Au2CoLa6 [P21/c, no. 14] by DFT-r2SCAN → intraband plasma frequency 1.88 eV, r.m.s. Fermi speed 2.18 ×10⁵ m/s, interconnect figure of merit ρλ 32.8 ×10⁻¹⁶ Ω m², minimum plasma energy ħω_p 1.67 eV, max. plasma freq. 2.02 eV, ρλ along the most favorable axis 28.6 ×10⁻¹⁶ Ω m²